With PBEsol, we obtain for Pd2W in #71 ((001) biaxial strain, ε = +3%) a lowest zone-centre optic mode frequency (negative when imaginary) of 101.6 1/cm.
With PBEsol, we obtain for Sr4Sc4In3Ga in I4mm (+1% uniaxial strain along [110]) a lowest zone-centre optic mode frequency (negative when imaginary) of 57.01 1/cm.
Calculations on calcium hexafluoroplumbate(IV) in #148 with PBEsol (remark: doubtful: two programs disagree under PBEsol) yield a lowest zone-centre optic mode frequency (negative when imaginary) of -74.84 1/cm.
With rigid-ion Morse (force field), we obtain for Ca2TiO4 in Pbam a lowest zone-centre optic mode frequency (negative when imaginary) of 131.6 1/cm.
Calculations on ScPt6In in P4/mmm with PBEsol yield a lowest zone-centre optic mode frequency (negative when imaginary) of 82.81 1/cm, a ρab (phonon-limited, 300 K) of 16.10 μΩ cm, an e-ph resistivity at room temperature (I ∥ c) of 18.12 μΩ cm, a dimensionless electron–phonon coupling λel-ph of 0.282 and a conduction-electron mean free path at room temperature of 8.214 nm.
Calculations on SnGe4 in #160 (under an applied pressure of 6 GPa) with r2SCAN yield a lowest zone-centre optic mode frequency (negative when imaginary) of 35.35 1/cm.
Calculations on InSc2Lu2N5 in #160 with PBEsol yield a lowest zone-centre optic mode frequency (negative when imaginary) of 77.36 1/cm.
Calculations on Ru4Sr2Si3Ge in #38 (under an applied pressure of 10 GPa) with PBEsol yield a lowest zone-centre optic mode frequency (negative when imaginary) of 125.7 1/cm.